First-principles data

RPBE on rescaled rev-vdW-DF2 geometries run on Ge in place of one Ir atom 1.8 Å below the Ir(100) surface (remark: the same calculation in rev-vdW-DF2 missed its lab check on pure metals; the real surface reconstructs, unlike this one; metastable, as the impurity lies over 1 eV lower away from the site) finished: Ge-for-Ir substitution energy vs. solid germanium and iridium = 0.43 eV, E_segr from a like site at 3.8 Å depth to this site (negative if exothermic) = -0.12 eV
PBEsol on HSE06 geometries run on α-quartz SiO₂ [No. 154], N_O–Cuᵢ, charge +2, spin 1, about C1 symmetry, nucleus: O with 2 Si at 1.63 to 1.67 Å, 3.46 Å from the atom with the most spin finished: isotropic ¹⁷O hyperfine constant A_iso = -10.1 MHz, A_dip(¹⁷O) (A∥ = A_iso + 2A_dip) = -2.98 MHz, spin density integrated over the atom's Voronoi cell = 0.033 electrons
PBE0-D3(BJ)//ωB97X-D3(BJ) run on MoOI₂ → MoI₂ + O (gas phase) (remark: not checked against measurements) finished: bond dissociation energy at 0 K = 6.36 eV
PBEsol ΔSCF on r2SCAN geometries run on MgO [Fm-3m], F on O's site next to a vacancy of O, charge +1, atom: Mg with 4 O at 2.02 to 2.09 Å and 1 F at 2.25 Å, 2.1 Å from the defect (remark: such values missed their lab check, which had only other elements; the frozen core may make Mg's shifts 10 to 20% too large) finished: Mg 2p binding energy shift with respect to the pristine bulk = 0.32 eV
r2SCAN+rVV10 run on La-doped layered hexagonal Al₀.₆₇Sc₀.₃₃N (4.17% of cation sites, layers held flat), zero pressure, one Al₃₀Sc₁₆La₂N₄₈ SQS finished: average effective coordination number of Al = 4.3, d_mean(Al), bond length = 1.976 angstrom, average effective coordination number of Sc = 4.8, d_mean(Sc), bond length = 2.121 angstrom, average effective coordination number of La = 4.9, d_mean(La), bond length = 2.323 angstrom
TASK on r2SCAN geometries run on Si (Fd-3m) with Sn on 1.56% of the Si sites (7.7×10²⁰ cm⁻³), periodic array of neutral dopants, at the undoped r2SCAN lattice, no spin-orbit coupling (remark: not checked against measurements) finished: no. of free carriers per dopant (host conduction or valence band) = 0.00
r2SCAN ΔSCF on r2SCAN+rVV10 geometries run on clean (110) surface of NiAl, O atom (in C3NiO3; bonded to C; O-C 1.17 Å; one of 2 alike) of reacted Ni(CO)4 (split into C3NiO3 (on Al and Ni) and CO (on Ni)), adsorption density 1.08 nm⁻² (remark: its lab check passed, but had no case like this; other products may be lower) finished: binding energy of the O 1s photoemission line (zero at the Fermi level, calibrated using one measured line) = 531.36 eV
RPBE//r2SCAN+rVV10 run on bulk Y2O3 [Ia-3], etch reaction 1/2 Y2O3(s) + 3 HCOOH(g) → Y(HCOO)3(g) + 1.5 H2O(g) (remark: only r2SCAN+rVV10 has a lab check's verdict) finished: overall reaction energy per atom removed = -0.11 eV
LAK on r2SCAN geometries run on amorphous InGaZnO4, O atom (neighbours Ga at 1.87 Å (which has 4 O), Ga at 1.92 Å (3 O), In at 2.32 Å (6 O); 2.63 Å from the defect) at interstitial H (charge -1; as H on metal; nearest metals Ga at 1.6 Å, Zn at 2.0 Å, Ga at 2.8 Å, In at 3.0 Å and Ga at 3.3 Å) (remark: such values missed their lab check; a learned potential made the glass; usually not the lowest form at this charge; includes a lasting rearrangement of the glass) finished: ¹⁷O C_Q = 4.89 MHz, ηQ = 0.48
ωB97X-D3(BJ) run on gaseous LaHEt2⁺, doublet, rearranged, cation of: diethylhydridolanthanum finished: distance between the closest pair of lanthanum and hydrogen atoms = 2.071 angstrom, distance between the closest pair of lanthanum and carbon atoms = 2.375 angstrom
harmonic transition-state theory on r2SCAN+rVV10//rev-vdW-DF2 run on SiH₃N(C(CH₃)(NCH₃))(CH₃)* → SiH₂N(C(CH₃)(NCH₃))(CH₃)* + H* on the Ru/Si-terminated (110) surface of CsCl-type RuSi (remark: the same calculation in rev-vdW-DF2 missed its lab check on barriers; it probably has a faster way to split; no saddle was found on the path) finished: 200 °C forward rate constant, log10(k/s⁻¹) = 10.0, 300 °C forward rate constant, log10(k/s⁻¹) = 10.6, 400 °C forward rate constant, log10(k/s⁻¹) = 11.0, base-10 logarithm of the per-site reverse rate constant in s⁻¹ at 300 °C and unit coverages = 8.6, log10 of the reaction probability per gas-surface collision at 300 °C = 0.0
r2SCAN run on diamond cubic Si [Fd-3m], As on Si's site next to interstitial Cl, charge 0, Cs symmetry, local vibrational mode: the only one, mainly a stretch of Si-Cl finished: kinetic energy fraction of the mode localized on a Si neighbor at 2.06 Å from the defect Cl = 0.43, kinetic energy distribution (KED) fraction for the Cl atom in the defect = 0.39, mode KE fraction on one nearby Si = 0.07, displacement angle θ relative to ⟨111⟩ (defect Cl) = 8 degrees
ωB97M-V//ωB97X-D3(BJ) run on AlCl₂(NH₃)⁻(g, loosely bound complex) → AlCl(NH₃)(g) + Cl⁻(g) (remark: not checked against measurements) finished: reaction energy for dissociation at 0 K = 1.51 eV
PBE0-D3(BJ)//ωB97X-D3(BJ) run on the gas-phase silylation Ti(CH3)Cl3 + Si2H6 → Ti(SiH3)(CH3)Cl2 + SiH3Cl (remark: not checked against measurements) finished: singlet TS enthalpy relative to isolated reactants (T = 298 K) = 158.1 kJ/mol
LAK on r2SCAN geometries run on amorphous In-Ga-Zn-O (In:Ga:Zn = 1:1:4), Zn atom (bonded to 4 O; 3.75 Å from the defect) at interstitial H (charge +1; as a hydroxyl; nearest metals Ga at 2.4 Å, Zn at 2.6 Å, In at 2.6 Å, Ga at 3.1 Å and Ga at 3.5 Å) (remark: such values missed their lab check; a learned potential made the glass) finished: ⁶⁷Zn NMR quadrupolar coupling parameter C_Q = -20.0 MHz
rev-vdW-DF2 run on surface reaction TiI₄* + AlH₃* → AlH₃I* + TiI₃* on the Al-terminated γ-TiAl(110) surface (remark: this method missed its lab check; an adsorbed state has a lower form, perhaps behind a barrier; only an estimate, as no saddle converged; further bonds break past the saddle) finished: reaction barrier referenced to the separately adsorbed reactants = 0.02 eV